DFT results

ZrSeTe [P3m1], two-dimensional structure, thickness of 5 layers by PW91 → density of states N(E) averaged over approximately E_F ± 0.2 eV 0.258 states/eV per atom
TaSeTe [R3m] by PBEsol → density of states N(E) averaged over approximately E_F ± 0.2 eV 0.815 states/eV per atom, mean Fermi velocity ⟨v_F⟩ 2.741 10⁵ m/s
Fe (111) [Fm3̄m], 15.7 Å thick layer by LDA (remark: doubtful) → density of states N(E) averaged over approximately E_F ± 0.2 eV 1.757 states/eV per atom
CrPtTe₂ (112̄0) [P3̄m1], 4.2 Å thick layer by LDA → density of states N(E) averaged over approximately E_F ± 0.2 eV 0.530 states/eV per atom, largest local spin magnetic moment μ_spin 2.639 μB
HfTi₂N₃ [I4/mmm] by PBE → density of states N(E) averaged over approximately E_F ± 0.2 eV 0.373 states/eV per atom
ordered InP₀.₅As₀.₅ (112̄0) [R3̄m], 3.9 Å thick layer by PBEsol → density of states N(E) averaged over approximately E_F ± 0.2 eV 0.307 states/eV per atom
Y2AlSnGe2, (100) film, about 10 Å thick (on the ordered crystal's own axes) by r2SCAN → density of states N(E) averaged over approximately E_F ± 0.2 eV 0.415 states/eV per atom
Cu₂Ni₃Sn₂ (001) [C2/m], 9.7 Å thick layer by PBE → density of states N(E) averaged over approximately E_F ± 0.2 eV 0.694 states/eV per atom
TiSSe [P3m1], two-dimensional structure, thickness of 5 layers by LDA → density of states N(E) averaged over approximately E_F ± 0.2 eV 0.260 states/eV per atom
FeSi-type PtGa (001), 9.9 Å thick layer by PBE → density of states N(E) averaged over approximately E_F ± 0.2 eV 0.324 states/eV per atom
WRuO4 [Cmmm], (010) surface, 10.3 Å film by PW91 → density of states N(E) averaged over approximately E_F ± 0.2 eV 0.480 states/eV per atom
MgZr₂TiBi₂ (100) [Immm], 4.2 Å thick layer by LDA → density of states N(E) averaged over approximately E_F ± 0.2 eV 1.195 states/eV per atom
Ni3IrGe2Si2 [I4mm], (100) surface, 11.6 Å film by PBE → density of states N(E) averaged over approximately E_F ± 0.2 eV 0.406 states/eV per atom
C54 TiGe₂ (001), 4.4 Å thick layer by PBE → density of states N(E) averaged over approximately E_F ± 0.2 eV 0.620 states/eV per atom
FeTi₂P₂Cl₂ [Cm] by PBEsol (remark: doubtful) → density of states N(E) averaged over approximately E_F ± 0.2 eV 0.700 states/eV per atom
beta-AlPt (110), 13.0 Å thick layer by PBE → density of states N(E) averaged over approximately E_F ± 0.2 eV 0.344 states/eV per atom